First-principles data

[r2SCAN] ordered AuGaSe1.5S0.5 in C2: electric field gradient V_zz at Ga = -4.72 ×10²¹ V/m², gallium electric field gradient (EFG) asymmetry parameter = 0.90, unsigned quadrupole coupling constant (QCC) of Ga = 19.5 MHz, frequency of the uppermost Ga NQR line = 11.0 MHz, electric field gradient V_zz at S = -7.59 ×10²¹ V/m², sulfur electric field gradient (EFG) asymmetry parameter = 0.14
[r2SCAN+rVV10] C16H16N2O3S in P-1: volume = 9.4 Å3/atom
[r2SCAN] ScRh2Si2 in I4/mmm: shear modulus μ = 88.4 GPa, modulus of elasticity = 227 GPa, Poisson's ratio = 0.29, ρ = 6.62 g/cc, inverse volume compressibility = 177 GPa, universal anisotropy index A^U = 0.30
[r2SCAN+rVV10] C14H14N2NiO5S2 in P-1: minimum nickel–oxygen bond distance d_min = 2.03 Å
[r2SCAN] Y2Ni2Cu in Immm: interband imaginary permittivity ε″ at 3 eV = 13, interband imaginary permittivity ε″ at 5 eV = 5.6
[r2SCAN+rVV10] GePS in Pnna: calculated change in the smallest direct energy gap per unit volumetric strain = 1.09 eV, inverse volume compressibility = 22.6 GPa
[r2SCAN] TmPdZn in P-62m: Tm 5d projected DOS at the Fermi level (states/eV per Tm atom) = 1.10, Pd 4d projected DOS at the Fermi level (states/eV per Pd atom) = 0.15, Zn 3d projected DOS at the Fermi level (states/eV per Zn atom) = 0.008
[r2SCAN] NiPdAuIn in Pmmm: C11 = 208 GPa, C12 = 136 GPa, C13 = 137 GPa, C22 = 221 GPa, C23 = 117 GPa, C33 = 222 GPa